DFT results

r2SCAN+rVV10 run on SnMnCa2Se4 (P2/m, #10), neutral selenium monovacancy (V_Se) (next to 3 Ca, 2 Mn and 1 Sn), 32-atom cell finished: M_tot per cell = 20 μB, maximum local spin moment = 4.619 μB